When TaW3Si8 [C2/m] is calculated with DFT-PBE, the electronic density of states near the Fermi level (within about 0.4 eV) is 0.212 states/eV per atom.
We ran r2SCAN+SOC on the (100) surface of Ta2CN [Imm2] (6.0 Å film) and found that its electron work function is 4.5 eV.
When a neutral Zr-site vacancy (V_Zr) (next to 6 Pt, 5 Si and 4 Zr) in monoclinic Zr3TiPt4Si4 [Pm] (24-atom supercell, referenced to the pure elements) is calculated with DFT (r2SCAN), the formation enthalpy is 3.9 eV.
When orthorhombic Mo3WSi8(0 1 0) [Immm] (d_slab = 3.9 Å) is calculated with WC (remark: doubtful: it includes the strain energy of another functional's geometry), the surface energy per unit area is 2.6 J m-2.
We ran DFT-PBEsol on trigonal GeSi5(11-20) [P3m1] (3.9 Å thick hydrogen-passivated film) and found that its ionization potential (IP) is 5.0 eV.
We ran optB88-vdW on rhombohedral In2SeS [R3m] and found that its calculated lowest direct band-gap energy E_dir is 0.393 eV.
We ran SevenNet-0 (machine-learned potential) on the (001) surface of Nb3N5 [Cmcm] (15.5 Å film) and found that its surface energy per unit area is 1.0 J m-2.
When a nanosheet of hexagonal gallium(II) sulfide [P-6m2] (layer number N = 1) is calculated with r2SCAN+rVV10, the harmonic average of the effective mass of holes over crystal directions is 3.432 m_0.
We ran DFT-PBEsol on orthorhombic NaSi2N3(1 1 0) [Cmc21] (d_slab = 9.5 Å) and found that its ionization potential (IP) is 4.5 eV.
When Sb substituting for Sn in GeSiCSn [P3m1] (1 in 9) is calculated with DFT (LDA) (remark: doubtful: it includes the strain energy of another functional's geometry), the substitution energy E_sub is 1.5 eV.
When monoclinic Al4PAs3(0 1 0) [Cm] (d_slab = 7.9 Å) is calculated with DFT (LDA) (remark: doubtful: it includes the strain energy of another functional's geometry), the surface energy per unit area is 0.8 J m-2.
When orthorhombic indium monoselenide(0 0 1) [Pnnm] (d_slab = 6.2 Å) is calculated with HSE06@PBE, the calculated lowest direct band-gap energy E_dir is 1.444 eV. When bulk InSe (hexagonal layered) is measured, the smallest direct gap is 1.4 eV.